| formula | system | theory | remark | log10 of the site-normalized net reaction rate in s⁻¹ at 150 °C, with competing channels neglected | log10 of the site-normalized net reaction rate in s⁻¹ at 250 °C, with competing channels neglected | log10 of the site-normalized net reaction rate in s⁻¹ at 350 °C, with competing channels neglected |
|---|---|---|---|---|---|---|
| TiN(111) + 1 ML O (next-layer N sites) + 1/3 ML H (on O) | reaction Ru(tmm)(CO)3 → Ru(tmm)(CO)2* + CO (Ru(tmm)(CO)3 = tricarbonyl(trimethylenemethane)ruthenium) at a full inhibitor layer of 3-hexyne (bound by hexyne + H* → C6H11*; 3.1 per nm²), supercell area 1.62 nm², p_gas = 10 Pa | transition-state theory on r2SCAN+rVV10 | not checked against measurements; from a constrained structure, not a true saddle; the final products' energy is unknown; with estimated vibrations | -64.0 | -51.9 | -43.6 |